First-principles data

Crystal  System  Method  Normal stress at 18% strain [GPa]  Normal stress at 21% strain [GPa]  Normal stress at 24% strain [GPa]  Normal stress at 27% strain [GPa]  Normal stress at 30% strain [GPa]  Normal stress at 30.75% strain [GPa]
perfect crystal of bcc Mo  pulled normal to (310) at 0 K with the lateral lattice held and no shear, in its smallest cell, which allows no slip, tension positive  PBEsol  40.9  41.7  42.3  42.6  42.6  42.6